Calculated properties

O-vacancy–2H complex near the interface of a HfSiO4 overlayer on Si(001), d = 0.4 Å from interface 1 (upper Si(001)/a-HfSiO4 interface) into amorphous HfSiO4; HISS (remark: one site in one model; the passivant doesn't stay bonded at the defect; not checked against measurements); energy released on binding 2 free H atoms at constant charge 0 4.50 eV; E_bind (positive = bound) referenced to 2 H atoms in vacuum, EF = EC of Si 4.50 eV
an O vacancy with added 2 H near the interface of orthorhombic HfO2(100) on amorphous SiO2, 0.3 Å into the orthorhombic HfO2 from interface 1; r²SCAN (remark: one site in one model; not checked against measurements); energy released on binding 2 free H atoms at constant charge 0 5.10 eV; binding energy (positive if bound) relative to 2 free H atoms (Fermi level at the CBM of orthorhombic HfO2) 3.86 eV
an O vacancy with added 2 H near the interface of amorphous Al2O3 on monolayer MoS2, 1.5 Å into the amorphous Al2O3 from interface 1; HISS (remark: one site in one model; the defect moves or rebonds away from this site; not checked against measurements); energy released on binding 2 free H atoms at constant charge 0 5.96 eV
an O vacancy with added 2 H near the interface of SiO2 on the polar faces of GaN, 1.4 Å into the amorphous SiO2 from interface 2, the N face, (000-1), of GaN against SiO2; HSE06 (remark: one site in one model; includes a wider rearrangement of the stack; not checked against measurements); energy released on binding 2 free H atoms at constant charge +2 4.50 eV; binding energy w.r.t. 2 gas-phase H atoms (positive when bound), mid-gap Fermi level of GaN 4.50 eV
V_O–2H complex near the a-Al2O3/β-Ga2O3(-201) interface, 0.7 Å into the a-Al2O3 from interface 2; r²SCAN (remark: one site in one model; not checked against measurements); binding energy (positive if bound) relative to 2 free H atoms (Fermi level at the CBM of β-Ga2O3) 4.51 eV
N vacancy with added 2 H near the interface of pseudomorphic Al0.25Ga0.75N on GaN(0001), at a depth of 1.6 Å in GaN, measured from interface 1 between its Ga face (0001) and Al0.25Ga0.75N; HSE06 (remark: one site in one model; not checked against measurements); energy released on binding 2 free H atoms at constant charge +1 4.17 eV; energy released on binding 2 free H atoms at constant charge 0 3.87 eV; energy released on binding 2 free H atoms at constant charge -1 3.86 eV; binding energy w.r.t. 2 gas-phase H atoms (positive when bound), mid-gap Fermi level of GaN 4.17 eV; Eb(2 H), free-atom reference, positive if bound, EF at EC(GaN) 3.97 eV
missing nitrogen atom with 2 added hydrogen atoms near the interface of Si3N4 with the polar faces of GaN, at a depth of 1.4 Å in GaN, measured from interface 1 between its Ga face (0001) and Si3N4; r²SCAN (remark: one site in one model; a lower state of another sort isn't counted; not checked against measurements); energy released on binding 2 free H atoms at constant charge -1 3.77 eV